Calculated properties

Formula & Space group & Case & Method & Remark & Result \\
\hline
YZr$_3$N$_4$ & Pm-3m & - & PET-OMAD-S (machine-learned potential) & - & compression modulus 227 GPa \\
NbNi6Sn & P4/mmm & - & r2SCAN & - & min. optical phonon freq. at Γ (imag. as negative) 122.8 cm-1 \\
GeSi7C2 & R3m & -2% biaxial strain in the (0001) plane & HSE06 & - & mean atomic volume 15.8 Å3/atom \\
BiSc$_2$NaO$_6$ & #146 & - & PBEsol & - & computed minimum direct energy gap 1.821 eV \\
GaAl$_7$N$_8$ & Cmmm & - & r2SCAN & - & lattice constant a 5.742 Å; unit-cell parameter b 16.24 Å; c-axis lattice parameter 2.871 Å; mass per unit volume 4.598 g/cm^3; average nearest-neighbor distance ⟨d$_{NN}$⟩ 2.011 Å; shortest Al–neighbor distance in the first coordination shell 1.997 Å \\
Rb$_4$SeTe & R-3m & - & GW (G0W0@r2SCAN) & - & computed minimum direct energy gap 3.441 eV \\
Ga$_3$Al$_2$Bi$_3$Sb$_2$ & C2 & (001)-plane biaxial strain: +2.4%, cell clamped out of plane & r2SCAN & without LO-TO splitting & highest-frequency Γ mode without LO–TO splitting 279 cm-1 \\
ScGaAlN3 & I4mm & - & PET-MAD-S 1.6+D3(BJ) (machine-learned potential) & without LO-TO splitting & highest-frequency Γ mode without LO–TO splitting 753 cm-1 \\